Computed values

Crystal & Case & Theory & Remark & Result \\
\hline
reaction Al(CH3CH(CH2)CH3)3* → Al(CH3CH(CH2)CH3)2* + CH3CH(CH2)CH3* on Al/Ni-terminated NiAl(110) precovered with 1.8 (Cp) per nm² & 1.64 nm² cell & harmonic transition-state theory on r²SCAN+rVV10//rev-vdW-DF2 & the same calculation in rev-vdW-DF2 missed its lab check on clean surfaces' barriers; an adsorbed state may be short-lived; the saddle has no imaginary mode on a rigid slab; getting through the layer probably has a higher barrier; may be too fast, as any rise to the separated fragments isn't counted & decadic logarithm of the forward rate coefficient in s⁻¹ at 200 °C 5.6; decadic logarithm of the forward rate coefficient in s⁻¹ at 300 °C 6.5; decadic logarithm of the forward rate coefficient in s⁻¹ at 400 °C 7.2 \\
dissociation of adsorbed Si3H8 into SiH3SiHSiH3* and H* on Si-terminated Mo3Si(110) & - & harmonic transition-state theory on r²SCAN+rVV10//rev-vdW-DF2 & the same calculation in rev-vdW-DF2 missed its lab check on barriers; it probably has a faster way to split & decadic logarithm of the forward rate coefficient in s⁻¹ at 200 °C 9.5; decadic logarithm of the forward rate coefficient in s⁻¹ at 300 °C 10.2; decadic logarithm of the forward rate coefficient in s⁻¹ at 400 °C 10.7; log10 of the reactive uptake coefficient per gas-surface collision at T = 300 °C 0.0 \\
reaction Ru(CH2CHCH2)2(cod)* + O* → Ru(CH2CHCH2)(CH2CHCH)(cod)* + OH* on Ru(0001) & cod: 1,5-cyclooctadiene & harmonic transition-state theory on r²SCAN+rVV10//rev-vdW-DF2 & the same calculation in rev-vdW-DF2 missed its lab check on barriers; a lower path, on which other bonds change too, may exist & log10 of the site-normalized forward rate constant in s⁻¹ at unit coverages, 200 °C 0.6; log10 of the site-normalized forward rate constant in s⁻¹ at unit coverages, 300 °C 2.9; log10 of the site-normalized forward rate constant in s⁻¹ at unit coverages, 400 °C 4.5; 300 °C reverse rate constant per site at unit coverages, log10(k/s⁻¹) -17.6 \\
*SiHCH3 → *SiCH3 + *H on t-MoSi2(112) (tetragonal phase, Si-terminated) & - & harmonic transition-state theory on rev-vdW-DF2 & this method missed its lab check on barriers & decadic logarithm of the forward rate coefficient in s⁻¹ at 200 °C 6.6; decadic logarithm of the forward rate coefficient in s⁻¹ at 300 °C 7.7; decadic logarithm of the forward rate coefficient in s⁻¹ at 400 °C 8.5 \\
conversion of adsorbed Ta(CH3)3Cl2 and adsorbed AlI2 into adsorbed Ta(CH3)3Cl and adsorbed AlClI2 on Al-terminated Al3Ta(110) & - & harmonic transition-state theory on optB88-vdW//rev-vdW-DF2 & the same calculation in rev-vdW-DF2 missed its lab check on barriers; an adsorbed state has a lower form, perhaps behind a barrier; only an estimate, as no saddle converged & log10 of the site-normalized forward rate constant in s⁻¹ at unit coverages, 200 °C 10.5; log10 of the site-normalized forward rate constant in s⁻¹ at unit coverages, 300 °C 11.0; log10 of the site-normalized forward rate constant in s⁻¹ at unit coverages, 400 °C 11.3 \\
elementary step TiCl4* + SiH3* → TiCl3* + SiH3Cl* on Si-terminated C54-TiSi2(111) & - & harmonic transition-state theory on optB88-vdW//rev-vdW-DF2 & the same calculation in rev-vdW-DF2 missed its lab check on barriers; further bonds break past the saddle & log10 of the site-normalized forward rate constant in s⁻¹ at unit coverages, 200 °C 7.6; log10 of the site-normalized forward rate constant in s⁻¹ at unit coverages, 300 °C 8.3; log10 of the site-normalized forward rate constant in s⁻¹ at unit coverages, 400 °C 8.8 \\
CHCCHCHCC(ads) → CCCHCHCC(ads) + H(ads) on the Mo(111) surface & - & harmonic transition-state theory on optB88-vdW//rev-vdW-DF2 & the same calculation in rev-vdW-DF2 missed its lab check on barriers & decadic logarithm of the forward rate coefficient in s⁻¹ at 200 °C 8.1; decadic logarithm of the forward rate coefficient in s⁻¹ at 300 °C 9.0; decadic logarithm of the forward rate coefficient in s⁻¹ at 400 °C 9.6; 300 °C reverse rate constant per site at unit coverages, log10(k/s⁻¹) 5.9 \\
c-[CCCCHCHCH]* → CCHCHCHCC* on Rh(211) & - & harmonic transition-state theory on RPBE//rev-vdW-DF2 & the barrier may be too low, as DFT didn't follow the whole path & decadic logarithm of the forward rate coefficient in s⁻¹ at 200 °C 5.2; decadic logarithm of the forward rate coefficient in s⁻¹ at 300 °C 6.5; decadic logarithm of the forward rate coefficient in s⁻¹ at 400 °C 7.4; common logarithm of the rate constant of the back reaction in s⁻¹ at 300 °C 4.5 \\